First-principles data

MACE-MPA-0 (machine-learned potential) predicts that Mg2Cu3Bi (space group R-3m, #166) has a bulk elastic modulus of 55 GPa.
PBEsol gives Zr2AgIn (space group Pmm2) a bulk elastic modulus of 109 GPa.
MACE-MPA-0 (machine-learned potential) gives BaSm2O3 (space group P-3m1, #164) a bulk elastic modulus of 104 GPa.
PET-OMat-S (machine-learned potential) predicts that In5N3As2 (space group R3m, #160) has a bulk elastic modulus of 73 GPa.